Task: estimate the r2SCAN+rVV10 result for the reaction O-NbF4* + H2O → O-NbF3(OH)* + HF (co-reactant's ligand exchange; following O-H* + NbF5 → O-NbF4* + HF; the grafted Nb is bonded to one O and one OH of the surface) on α-cristobalite SiO2(101) with 4.9 single silanols per nm² (1.63 nm² cell).
Answer: Nb-O distance at the transition state (a bond that the reaction forms) 1.99 Å, H-O distance at the transition state (a bond that the reaction forms) 0.98 Å, H-F distance at the transition state (a bond that the reaction forms) 1.08 Å, O-H distance at the transition state (a bond that the reaction breaks, shorter of two) 1.27 Å, O-H distance at the transition state (a bond that the reaction breaks, longer of two) 2.15 Å and Nb-F distance at the transition state (a bond that the reaction breaks) 2.19 Å